Simulation summary

* Mg₆TiO₈ (space group #225): r2SCAN+rVV10 shear modulus 112 GPa, Young's modulus 268 GPa